{"formula": "Ta2CrIr", "sg": "P4/mmm", "case": "-2.4% biaxial strain in the (001) plane", "xc": "PBEsol", "lowest optical phonon at the zone centre (negative if imaginary) [cm⁻¹]": 108.3}